| Formula | Space group | Theory | Result |
|---|---|---|---|
| hexagonal ScPtAs | P-62m, no. 189 | r2SCAN | interband ε2 (0.5 eV) 34; interband ε2 (0.75 eV) 17; interband ε2 (1 eV) 20; interband ε2 (1.25 eV) 26; interband ε2 (1.5 eV) 23; interband ε2 (2 eV) 19 |
| CsPa2O6 | Fd-3m | r2SCAN | interband ε2 (3 eV) 0.24; interband ε2 (5 eV) 2.7 |
| orthorhombic ZrCo5B2 | Immm, no. 71 | r2SCAN | interband ε2 (3 eV) 16; interband ε2 (5 eV) 8.1 |
| TaNbSe4 | P-6m2 | r2SCAN+rVV10 | interband ε2 (0.5 eV) 0.40; interband ε2 (0.75 eV) 0.16; interband ε2 (1 eV) 0.34; interband ε2 (1.25 eV) 5.8; interband ε2 (1.5 eV) 5.2; interband ε2 (2 eV) 4.9 |
| monoclinic Sc2W2Si2C | C2/m, no. 12 | r2SCAN | interband ε2 (0.5 eV) 51; interband ε2 (0.75 eV) 33; interband ε2 (1 eV) 28; interband ε2 (1.25 eV) 24; interband ε2 (1.5 eV) 22; interband ε2 (2 eV) 19 |
| tetragonal MgIr5Al4 | P4/mmm, no. 123 | r2SCAN | interband ε2 (0.5 eV) 32; interband ε2 (0.75 eV) 19; interband ε2 (1 eV) 16; interband ε2 (1.25 eV) 17; interband ε2 (1.5 eV) 17; interband ε2 (2 eV) 15 |
| La3Ni4Cu2 | C2/m | r2SCAN | interband ε2 (3 eV) 14; interband ε2 (5 eV) 5.0 |
| MgRhPt | Imma | r2SCAN | interband ε2 (3 eV) 11; interband ε2 (5 eV) 5.4 |
| hexagonal Mn2Sn | P63/mmc, no. 194 | r2SCAN | interband ε2 (0.5 eV) 43; interband ε2 (0.75 eV) 40; interband ε2 (1 eV) 38; interband ε2 (1.25 eV) 33; interband ε2 (1.5 eV) 33; interband ε2 (2 eV) 18 |
| orthorhombic Ni8AlAs2 | Immm, no. 71 | r2SCAN | interband ε2 (0.5 eV) 71; interband ε2 (0.75 eV) 68; interband ε2 (1 eV) 50; interband ε2 (1.25 eV) 35; interband ε2 (1.5 eV) 29; interband ε2 (2 eV) 17 |
| tetragonal LaPd4In8 | I4/mmm, no. 139 | r2SCAN | interband ε2 (0.5 eV) 62; interband ε2 (0.75 eV) 42; interband ε2 (1 eV) 37; interband ε2 (1.25 eV) 33; interband ε2 (1.5 eV) 32; interband ε2 (2 eV) 21 |
| monoclinic PdAsSe3 | P21/m, no. 11 | r2SCAN+rVV10 | interband ε2 (3 eV) 13; interband ε2 (5 eV) 5.4 |
| tetragonal La2Cu4AuSn3 | P-4m2, no. 115 | r2SCAN | interband ε2 (0.5 eV) 56; interband ε2 (0.75 eV) 45; interband ε2 (1 eV) 32; interband ε2 (1.25 eV) 23; interband ε2 (1.5 eV) 19; interband ε2 (2 eV) 16 |
| monoclinic TaPd4In | C2/m, no. 12 | r2SCAN | interband ε2 (3 eV) 19; interband ε2 (5 eV) 7.9 |
| tetragonal Ca2Cu4ZnGa3 | P-4m2, no. 115 | r2SCAN | interband ε2 (0.5 eV) 60; interband ε2 (0.75 eV) 50; interband ε2 (1 eV) 31; interband ε2 (1.25 eV) 26; interband ε2 (1.5 eV) 20; interband ε2 (2 eV) 12 |
| Ti2Ni-type Hf2Rh | - | r2SCAN | interband ε2 (3 eV) 17; interband ε2 (5 eV) 10 |
| orthorhombic MgIn2GaSn2 | Ibam, no. 72 | r2SCAN | interband ε2 (3 eV) 12; interband ε2 (5 eV) 2.3 |
| monoclinic La5Pt5Au2 | C2/m, no. 12 | r2SCAN | interband ε2 (3 eV) 13; interband ε2 (5 eV) 8.1 |
| hexagonal Ti6RhTe2 | P-62m, no. 189 | r2SCAN | interband ε2 (0.5 eV) 57; interband ε2 (0.75 eV) 45; interband ε2 (1 eV) 44; interband ε2 (1.25 eV) 39; interband ε2 (1.5 eV) 29; interband ε2 (2 eV) 23 |
| orthorhombic ScCuGa2 | Cmcm, no. 63 | r2SCAN | interband ε2 (3 eV) 16; interband ε2 (5 eV) 8.2 |
| rhombohedral In2Ta2NbSe6 | R32, no. 155 | r2SCAN | interband ε2 (3 eV) 11; interband ε2 (5 eV) 9.8 |
| orthorhombic La2PtCuSn4 | Amm2, no. 38 | r2SCAN | interband ε2 (3 eV) 15; interband ε2 (5 eV) 9.0 |
| Nb4InC2As | P-6m2 | r2SCAN | interband ε2 (3 eV) 17; interband ε2 (5 eV) 11 |
| orthorhombic Ta14WIr | Cmmm, no. 65 | r2SCAN | interband ε2 (0.5 eV) 110; interband ε2 (0.75 eV) 47; interband ε2 (1 eV) 26; interband ε2 (1.25 eV) 22; interband ε2 (1.5 eV) 20; interband ε2 (2 eV) 18 |
| monoclinic ZrNi3P2 | C2/m, no. 12 | r2SCAN | interband ε2 (0.5 eV) 62; interband ε2 (0.75 eV) 40; interband ε2 (1 eV) 31; interband ε2 (1.25 eV) 25; interband ε2 (1.5 eV) 19; interband ε2 (2 eV) 19 |
| tetragonal La2Ag3ZnIn4 | P-4m2, no. 115 | r2SCAN | interband ε2 (0.5 eV) 53; interband ε2 (0.75 eV) 37; interband ε2 (1 eV) 25; interband ε2 (1.25 eV) 20; interband ε2 (1.5 eV) 19; interband ε2 (2 eV) 14 |
| orthorhombic Sr5CaZn6 | Cmmm, no. 65 | r2SCAN | interband ε2 (3 eV) 3.9; interband ε2 (5 eV) 4.4 |
| Au2AgSn | Pmmn | r2SCAN | interband ε2 (0.5 eV) 54; interband ε2 (0.75 eV) 40; interband ε2 (1 eV) 43; interband ε2 (1.25 eV) 44; interband ε2 (1.5 eV) 39; interband ε2 (2 eV) 26 |
| orthorhombic TmNiGa | Pnma, no. 62 | r2SCAN | interband ε2 (3 eV) 12; interband ε2 (5 eV) 7.4 |
| rhombohedral CuAsBr | R-3m, no. 166 | r2SCAN+rVV10 | interband ε2 (0.5 eV) 2.9; interband ε2 (0.75 eV) 3.5; interband ε2 (1 eV) 6.4; interband ε2 (1.25 eV) 7.4; interband ε2 (1.5 eV) 4.3; interband ε2 (2 eV) 5.1 |
| tetragonal ScZr2GaC | P4/mmm, no. 123 | r2SCAN | interband ε2 (0.5 eV) 1.7; interband ε2 (0.75 eV) 3.6; interband ε2 (1 eV) 6.5; interband ε2 (1.25 eV) 9.9; interband ε2 (1.5 eV) 12; interband ε2 (2 eV) 18 |
| orthorhombic La3Ni2Zn2Si4 | Immm, no. 71 | r2SCAN | interband ε2 (0.5 eV) 72; interband ε2 (0.75 eV) 29; interband ε2 (1 eV) 16; interband ε2 (1.25 eV) 16; interband ε2 (1.5 eV) 15; interband ε2 (2 eV) 16 |